| formula | case | method | remark | result |
|---|---|---|---|---|
| gaseous Hf(tBu)(OMe)3 | name: (tert-butyl)trimethoxohafnium | binary-encounter-Bethe (BEB) theory on G0W0 levels//ωB97X-D3(BJ) | not checked against measurements | total electron-impact ionization cross section at 50 eV 30.1 Å²; total electron-impact ionization cross section at 70 eV 32.0 Å²; total electron-impact ionization cross section at 100 eV 31.3 Å²; total electron-impact ionization cross section at 200 eV 25.1 Å²; total electron-impact ionization cross section at 500 eV 14.8 Å²; total electron-impact ionization cross section at 1000 eV 9.02 Å² |
| theta-alumina | F–H defect pair (F_O–Hᵢ), charge +1, spin 1/2, on the O site with 3 Al at a mean 1.83 Å, about C1 symmetry, nucleus: O with 4 Al at 1.82 to 2.02 Å, 2.3 Å from the atom with the most spin | HSE | this charge is never the stable one | principal ¹⁷O hyperfine value (smallest in size) -12.5 MHz; principal ¹⁷O hyperfine value (middle in size) -12.6 MHz; principal ¹⁷O hyperfine value (largest in size) -24.2 MHz; core-polarization part of the isotropic ¹⁷O hyperfine coupling 2.61 MHz |